AuCrTe$_2$ (R-3m), (11-20) facet, 7.9 Å thick film
functional: PBEsol
electronic density of states near the Fermi level (within about 0.2 eV): 0.174 states/eV per atom
near-E$_F$ spin polarization: 66.37 %
maximum site-projected spin moment: 3.264 μ_B

MgIr$_4$, (110) thin film, roughly 13 Å in thickness, corresponding to a {210} face of the cubic parent
functional: optB88-vdW
electronic density of states near the Fermi level (within about 0.2 eV): 0.840 states/eV per atom

FePd2Au (P4/mmm)
functional: rMS-RPBEl
electronic density of states near the Fermi level (within about 0.2 eV): 0.615 states/eV per atom
average electron speed at the Fermi level: 5.200 10⁵ m/s
near-E$_F$ spin polarization: -57.17 %
maximum site-projected spin moment: 3.224 μ_B

Hf2CSi (P63/mmc)
functional: r2SCAN
electronic density of states near the Fermi level (within about 0.2 eV): 0.321 states/eV per atom

Fe$_5$Co$_3$PdNi (P4mm), (110) facet, 5.7 Å thick film
functional: vdW-DF
electronic density of states near the Fermi level (within about 0.2 eV): 0.788 states/eV per atom
near-E$_F$ spin polarization: -65.97 %
maximum site-projected spin moment: 2.977 μ_B

NbMo (P4/nmm), (100) surface, 9.0 Å film
functional: rVV10
remark: doubtful
electronic density of states near the Fermi level (within about 0.2 eV): 0.948 states/eV per atom

TaNiSi (R-3m), (11-20) facet, 5.8 Å thick film
functional: HSE06
electronic density of states near the Fermi level (within about 0.2 eV): 0.453 states/eV per atom

BaCaPt (P4/nmm), (100) facet, 11.8 Å thick film
functional: r2SCAN+rVV10
electronic density of states near the Fermi level (within about 0.2 eV): 0.537 states/eV per atom

PtTe$_2$ (platinum ditelluride) (P6$_3$mc)
functional: HSE06+D3(BJ)
electronic density of states near the Fermi level (within about 0.2 eV): 0.232 states/eV per atom

Y5PtZn4 (P4/mmm), (101) surface, 13.8 Å film
functional: r2SCAN
electronic density of states near the Fermi level (within about 0.2 eV): 0.889 states/eV per atom

Pt4Cu5Al (P-1), (001) surface, 11.5 Å film
functional: r2SCAN+SOC
electronic density of states near the Fermi level (within about 0.2 eV): 0.392 states/eV per atom

Ti$_3$Te (Pm-3m), (111) facet, 7.1 Å thick film
functional: LDA
electronic density of states near the Fermi level (within about 0.2 eV): 1.506 states/eV per atom

Ba$_2$AuCu (Amm2)
functional: LDA
electronic density of states near the Fermi level (within about 0.2 eV): 0.725 states/eV per atom
average electron speed at the Fermi level: 4.220 10⁵ m/s

LaSc2Al3 (P4/mmm), (110) surface, 4.9 Å film
functional: r2SCAN
electronic density of states near the Fermi level (within about 0.2 eV): 0.681 states/eV per atom

Heusler VRu$_2$Ga
functional: v2-sregTM
electronic density of states near the Fermi level (within about 0.2 eV): 0.160 states/eV per atom
average electron speed at the Fermi level: 3.991 10⁵ m/s

SrAuAs (I4$_1$md)
functional: HSE03
electronic density of states near the Fermi level (within about 0.2 eV): 0.146 states/eV per atom

Ti4IrCu, (110) film, about 8 Å thick, with Li for the outermost Cu
functional: r2SCAN
electronic density of states near the Fermi level (within about 0.2 eV): 0.803 states/eV per atom
near-E$_F$ spin polarization: 10.45 %
maximum site-projected spin moment: 1.147 μ_B

ZrNb$_2$N (P4/nmm), (100) facet, 9.8 Å thick film
functional: LDA
electronic density of states near the Fermi level (within about 0.2 eV): 0.882 states/eV per atom

PdNiSn$_2$ (P-3m1)
functional: HSE06
electronic density of states near the Fermi level (within about 0.2 eV): 0.404 states/eV per atom
average electron speed at the Fermi level: 9.355 10⁵ m/s

Sc3NiAl5 (P-62m)
functional: PBEsol
electronic density of states near the Fermi level (within about 0.2 eV): 0.363 states/eV per atom
G$_{VRH}$: 69.46 GPa
Young's modulus (Voigt–Reuss–Hill average): 168.2 GPa
stiffness matrix element C11: 177.5 GPa
stiffness matrix element C12: 51.75 GPa
stiffness matrix element C13: 65.81 GPa

ScHfIr2 (P4/mmm)
functional: TM
electronic density of states near the Fermi level (within about 0.2 eV): 0.449 states/eV per atom
average electron speed at the Fermi level: 5.341 10⁵ m/s

TaPtSe$_3$Te (Cm), 2D form, 1-layer
functional: r2SCAN+SOC
electronic density of states near the Fermi level (within about 0.2 eV): 0.602 states/eV per atom

Ag$_3$In (Pmmn), (001) facet, 5.1 Å thick film
functional: PBEsol
electronic density of states near the Fermi level (within about 0.2 eV): 0.360 states/eV per atom

Fe$_2$Pd$_3$Au (P4/mmm)
functional: HSE06
electronic density of states near the Fermi level (within about 0.2 eV): 0.364 states/eV per atom
near-E$_F$ spin polarization: -44.64 %
maximum site-projected spin moment: 3.530 μ_B

ScZrTiAl (P4/nmm), (100) facet, 4.2 Å thick film
functional: r2SCAN
electronic density of states near the Fermi level (within about 0.2 eV): 1.389 states/eV per atom

rock-salt zirconium nitride, (001) facet, 20.5 Å thick film
functional: r2SCAN
electronic density of states near the Fermi level (within about 0.2 eV): 0.336 states/eV per atom

Pd$_7$Au$_3$ (C2/m)
functional: optB88-vdW
electronic density of states near the Fermi level (within about 0.2 eV): 1.241 states/eV per atom

ZrPdSn (P6$_3$/mmc), (11-20) facet, 9.3 Å thick film
functional: BEEF-vdW
electronic density of states near the Fermi level (within about 0.2 eV): 0.774 states/eV per atom

LaScPd2Ga2 (P-3m1)
functional: vdW-DF
electronic density of states near the Fermi level (within about 0.2 eV): 0.748 states/eV per atom

SrPtAs (P-6m2)
functional: HSEsol
electronic density of states near the Fermi level (within about 0.2 eV): 0.389 states/eV per atom
average electron speed at the Fermi level: 7.438 10⁵ m/s

Ca3Ni2Ga3 (C2/m), (010) surface, 10.2 Å film
functional: r2SCAN
remark: doubtful
electronic density of states near the Fermi level (within about 0.2 eV): 0.485 states/eV per atom

Zr$_6$MoAg (C2/m), (100) facet, 11.6 Å thick film
functional: BEEF-vdW
electronic density of states near the Fermi level (within about 0.2 eV): 1.101 states/eV per atom